Calculated properties

* wurtzite AlN (P63mc), (0001) biaxial strain, ε = -2.25%: r²SCAN conduction-band effective mass 0.30 m₀
* CaCdC2O6 (R-3): MS2 conduction-band effective mass 0.80 m₀
* InAlN2 (R3m), (0001) biaxial strain, ε = -3%: revPBE+D3(BJ) conduction-band effective mass 0.15 m₀
* 3C-SiC, pressure: 9 GPa: GLLB-SC conduction-band effective mass 0.30 m₀ [expt.: SiC (zincblende, F-43m) at ambient pressure: electron mass = 0.31 m_e]